First-principles data

compound; symmetry; system; theory; result; measured
CuAsSe; Pbcn, no. 60; -; r2SCAN; "density ρ 5.62 g cm⁻³; energy above the lowest-energy combination of other phases -30 meV atom⁻¹; cohesive energy of the solid 3.27 eV atom⁻¹"; density 5.5 g/cm³ (single crystal, measured density)
CoFeAs; F-43m, no. 216; elements: metals; r2SCAN; lowest antisite pair formation energy 0.97 eV; -